Simulation summary

1. GdLaAg4Sn4 (P4mm): GGA-PBEsol net moment 0.69 μB/atom
2. AuNi$_3$ (Imm2, orthorhombic), biaxially strained by +0.5% in the (010) plane: GGA-PBEsol net moment 0.40 μB/atom; vs expt.: unstrained Ni0.75Au0.25 (alloy, Fm-3m): saturation moment per atom = 0.32 μB (quenched solid solution, from saturation magnetisation extrapolated to 0 K)
3. W2TaReS8 (P-6m2): optB88-vdW net moment 0.02 μB/atom
4. Hf2TiCrN4 (P2/m), +1.5% biaxial strain in the (100) plane, other dimensions held: GGA-PBE net moment 0.00 μB/atom
5. VTiHf$_2$O$_8$ (Cm, monoclinic), biaxially strained by +3.6% in the (001) plane: GGA-PBE net moment 0.08 μB/atom
6. ScFeLa$_2$O$_6$ (P4/mmm, tetragonal): r²SCAN net moment 0.43 μB/atom
7. SrEu$_4$Br$_{10}$ (R-3m, rhombohedral): PBE+U net moment 1.87 μB/atom
8. 9R-BaMnO3 (R-3m): LDA+U (remark: not the ground state) net moment 0.60 μB/atom